First-principles data

r2SCAN+D3(BJ)-ATM gives the neutral Cl vacancy in rhombohedral Y2GeCl2 (R-3m) (35-atom supercell, elemental reference states) a formation energy of 4.71 eV.